Simulation summary

- triclinic C₁₇H₁₅NS₄ [No. 1]: HSE06+D3(BJ) (remark: doubtful: it includes the strain energy of another functional's geometry) formation energy 0.08 eV per atom
- hexagonal Ta₆SiC₂ [No. 174]: MS-B86bl formation energy -0.16 eV per atom
- monoclinic Hf₄TiVN₄ [No. 8]: PBEsol formation energy -1.55 eV per atom
- Ba2CuCl6 [I4/mmm]: PBEsol formation energy -1.91 eV per atom
- K2Li2CuPdS4 [Cm]: MACE-MPA-0 (machine-learned potential) formation energy -0.83 eV per atom
- tetragonal Ti₂Ir [No. 140]: r²SCAN+rVV10 (remark: doubtful: it includes the strain energy of another functional's geometry) formation energy -0.63 eV per atom
- trigonal Pt₂NiCoAl₆ [No. 156]: optB88-vdW (remark: doubtful: it includes the strain energy of another functional's geometry) formation energy -0.78 eV per atom
- orthorhombic HfRhGe [No. 62]: vdW-DF2 (remark: doubtful: it includes the strain energy of another functional's geometry) formation energy -0.57 eV per atom
- rocksalt HgSe: r2SCAN formation energy -0.12 eV per atom [expt.: HgSe (sphalerite, F-43m): formation enthalpy -58.6 kJ/mol]
- Sc2TeSe [P4/mmm]: rSCAN formation energy -1.47 eV per atom
- orthorhombic Ca₃PbH₂ [No. 63]: r²SCAN+SOC formation energy -0.73 eV per atom
- tetragonal ordered Ge₀.₅Sn₀.₅S₀.₅Te₀.₅ [No. 119]: r2SCAN formation energy -0.10 eV per atom
- trigonal CoAu₅Ga₂Bi₂ [No. 156]: PBEsol formation energy 0.03 eV per atom
- cubic TiTaWCo [No. 216]: LDA formation energy -0.18 eV per atom
- MgLaAgSi2 [I-4m2]: TPSS formation energy -0.48 eV per atom
- Zr6NiSn2 [P-62m]: PBEsol formation energy -0.49 eV per atom
- tetragonal LiAg₂TaSe₄ [No. 82]: SOGGA formation energy -0.43 eV per atom
- tetragonal MgNiPtIn [No. 123]: r2SCAN formation energy -0.46 eV per atom
- orthorhombic Pt₂RhCoAl₄ [No. 65]: PBEsol formation energy -0.89 eV per atom
- trigonal In₂SnSTe₂ [No. 156]: HSE06 formation energy -0.32 eV per atom
- orthorhombic ordered Hf₀.₅Zr₀.₅O₂ [No. 59]: AM05 (remark: doubtful: it includes the strain energy of another functional's geometry) formation energy -3.51 eV per atom
- monoclinic Hf₄CN₃ [No. 15]: r2SCAN formation energy -1.84 eV per atom
- monoclinic MgBeMn₂Te₄ [No. 8]: PBEsol formation energy -0.22 eV per atom
- YbScRh2Te2 [P-4m2]: SCAN+rVV10 formation energy -1.17 eV per atom